Calculated properties

Calculations on Ba₃MgNb₂O₉ (No. 164) with r2SCAN meta-GGA yield a bulk modulus B of 142 GPa.

With r2SCAN+U, we obtain for Mg₇NiO₈ (No. 123) a bulk modulus B of 171 GPa.

Calculations on As₂La₂Pd (No. 194) with r2SCAN meta-GGA yield a bulk modulus B of 86 GPa.

Calculations on Hf₇O₁₆Ti (No. 1) with r2SCAN meta-GGA yield a bulk modulus B of 159 GPa.

With r2SCAN meta-GGA, we obtain for Ho2Sn2O7 (Fd-3m) a bulk modulus B of 191 GPa.

Calculations on ZnBe2Se3 (Imm2) with r2SCAN+rVV10 yield a bulk modulus B of 76 GPa.

Calculations on MgSn2Bi2 (Cmc21) with r2SCAN+rVV10 yield a bulk modulus B of 35 GPa.

With r2SCAN+rVV10, we obtain for Ba5In4Sb6 (Pmmn) a bulk modulus B of 35 GPa.

With r2SCAN meta-GGA, we obtain for lapieite (CuNiS₃Sb) a bulk modulus B of 55 GPa.

With r2SCAN meta-GGA, we obtain for Co₄LaTh (No. 160) a bulk modulus B of 93 GPa.

Calculations on EuB2O4 (Pbcn) with r2SCAN meta-GGA yield a bulk modulus B of 77 GPa.

Calculations on inverse spinel In₂MgO₄ (No. 74) with r2SCAN+rVV10 yield a bulk modulus B of 160 GPa.